First-principles data

With DFT-r2SCAN, we obtain for the Mg2ZnS2Se(100) surface in Cmc21, #36 (6.0 Å film) an electron affinity of 2.59 eV.

With HISS, we obtain for the (010) surface of Cd3SeTe2 in Cc (13.5 Å film) an electron affinity of 3.90 eV.

With MS1, we obtain for the PbSnSSe(11-20) surface in R3m, #160 (8.4 Å film) (remark: doubtful: the cells may differ in a second way, such as a distortion that only some of them made, so their differences needn't come from the stated change) an electron affinity of 3.36 eV.

With DFT (LDA), we obtain for the SiSn(10-10) surface in P-3m1, #164 (11.0 Å film, hydrogen-capped) an electron affinity of 3.83 eV.